Zr2RuN (P63/mmc), on the lattice of Zr2RuC by DFT-LDA => N(E) within ~0.2 eV of E<sub>F</sub> 0.422 states/eV per atom
Ag (Fm-3m, cubic), external pressure of 3 GPa by DFT (PBE) (remark: doubtful) => N(E) within ~0.2 eV of E<sub>F</sub> 0.258 states/eV per atom